Simulation summary

We ran ωB97M-V without VV10//ωB97X-D3(BJ) on gaseous InMe(hfac) (name: (hexafluoroacetylacetonato)(methyl)indium) and found that its dipole moment μ is 1.83 D. When gaseous ZnCl(OSiMe3) is calculated with PBE0-D3(BJ), the μ is 1.29 D, the highest occupied molecular orbital (HOMO) energy is -7.95 eV, the calculated HOMO–LUMO gap is 6.65 eV, the zero-point vibrational energy (ZPVE) is 305.3 kJ/mol, the S°_298 is 453 J/(mol K) and the harmonic ν̃ of the most intense IR band is 1007 cm⁻¹. When gaseous GeCl (name: chlorogermylidyne radical) is calculated with ωB97M-V without VV10//ωB97X-D3(BJ), the dipole moment μ is 1.80 D. When gaseous Sc(iPr-amd)3 (iPr-amd: N,N'-diisopropylacetamidinato) is calculated with PBE0-D3(BJ), the μ is 0.26 D, the highest occupied molecular orbital (HOMO) energy is -5.31 eV, the calculated HOMO–LUMO gap is 5.06 eV, the zero-point vibrational energy (ZPVE) is 1926.1 kJ/mol, the S°_298 is 969 J/(mol K) and the harmonic ν̃ of the most intense IR band is 1579 cm⁻¹. We ran PBE0-D3(BJ) on gaseous ZrCp2H2 and found that its μ is 1.83 D, its highest occupied molecular orbital (HOMO) energy is -7.02 eV, its calculated HOMO–LUMO gap is 5.50 eV, its zero-point vibrational energy (ZPVE) is 477.0 kJ/mol, its S°_298 is 408 J/(mol K) and its harmonic ν̃ of the most intense IR band is 819 cm⁻¹. When gaseous MgHCl (name: chlorohydridomagnesium) is calculated with ωB97M-V without VV10//ωB97X-D3(BJ), the dipole moment μ is 1.54 D. We ran PBE0-D3(BJ) on gaseous SbMe2(iPr) and found that its μ is 0.84 D, its highest occupied molecular orbital (HOMO) energy is -6.28 eV, its calculated HOMO–LUMO gap is 6.08 eV, its zero-point vibrational energy (ZPVE) is 434.5 kJ/mol, its S°_298 is 417 J/(mol K) and its harmonic ν̃ of the most intense IR band is 3022 cm⁻¹. We ran ωB97M-V without VV10//ωB97X-D3(BJ) on gaseous Ni(CO)2(PH3) (name: dicarbonyl(phosphine)nickel) and found that its dipole moment μ is 2.88 D. When gaseous WCl5(NMe2) is calculated with PBE0-D3(BJ), the μ is 5.37 D, the highest occupied molecular orbital (HOMO) energy is -8.01 eV, the calculated HOMO–LUMO gap is 3.46 eV, the zero-point vibrational energy (ZPVE) is 233.6 kJ/mol, the S°_298 is 503 J/(mol K) and the harmonic ν̃ of the most intense IR band is 358 cm⁻¹. We ran ωB97M-V without VV10//ωB97X-D3(BJ) on gaseous CrCp2 (name: bis(cyclopentadienyl)chromium) and found that its dipole moment μ is 0.01 D. We ran PBE0-D3(BJ) on gaseous CHF3 and found that its molecular dipole moment is 1.58 D, its highest occupied molecular orbital energy is -11.39 eV, its calculated HOMO-LUMO gap is 11.34 eV, its zero-point vibrational energy (ZPVE) is 66.6 kJ/mol and its absolute entropy at 298 K and standard pressure is 260 J/(mol K). When gaseous SiMe2Cl2 (name: dichlorodimethylsilane) is calculated with ωB97M-V without VV10//ωB97X-D3(BJ), the dipole moment μ is 2.34 D.